- Li6PbO5 (space group I4mm): PBE volume 10.3 Å^3/atom
- B1 scandium(III) nitride, -2.4% strain applied along the [110] axis: WC calculated VBM–CBM gap 0.00 eV [experimental value: unstrained ScN (Fm-3m): band gap 0.9 eV]
- Li4Ti2SnSiO10 (space group P-4m2, no. 115): PBEsol CBM effective mass 2.20 m₀
- Mg2GeCoO4 (space group R3m, no. 160): PBE net magnetization 0.38 μB per atom
- Ag3Cu3Sn2 (space group Pmm2, no. 25), +2% (001) biaxial strain, out-of-plane dimension fixed: PET-OMAD-S (machine-learned potential) E_strained − E_unstrained 7.964 meV atom⁻¹, average in-plane normal stress (+ tensile, − compressive) 3.820 GPa
- InGaAlN3 (space group P3m1, no. 156), ε_biax = +2.25% in the (0001) plane: HSE06@PBE calculated VBM–CBM gap 1.67 eV
- Hf4Mo2BN (space group P-3m1, no. 164): PBE DOS near E_F (about ±0.2 eV) 0.939 states/eV per atom
- CuHfTiSb3 (space group Pmm2, no. 25): r²SCAN DOS near E_F (about ±0.2 eV) 0.598 states/eV per atom
- half-Heusler MgCuSn: PET-OMAD-S (machine-learned potential) (remark: without LO-TO splitting) maximum zone-center phonon frequency (no LO-TO splitting) 229 cm⁻¹
- CoNiAu2Sn4 (space group C2/m, no. 12): WC lowest optical-branch frequency at the BZ center (negative for an imaginary mode) 54.90 cm⁻¹
- titanium monosilicide (space group Pm-3m, no. 221), P = 1.5 GPa: PBEsol (remark: without LO-TO splitting) maximum zone-center phonon frequency (no LO-TO splitting) 285 cm⁻¹
- ordered Si0.125Ge0.875 (space group P3m1, no. 156): r²SCAN calculated VBM–CBM gap 0.38 eV
- B2AsSb (space group R3m, no. 160): PBE0@PBE calculated VBM–CBM gap 1.88 eV
- PdNiGe2 (space group Pmn21, no. 31): PBE DOS near E_F (about ±0.2 eV) 0.262 states/eV per atom
- ordered GaSe0.75S0.25 (space group P3m1, no. 156): PBE+D3(BJ) volume 23.7 Å^3/atom
- Sn2Si4C3Ge3 (space group P3m1): r²SCAN enthalpy of formation 0.41 eV/atom